DFT results

At the PBE0-D3(BJ)//ωB97X-D3(BJ) level, the complex formed between ScCl₃ and GeH₃ prior to the gas-phase abstraction yielding ScCl₂ and GeH₃Cl (in the doublet electronic state) (remark: not checked against measurements) shows a ΔH_298 with respect to the isolated reactants of -51.8 kJ/mol.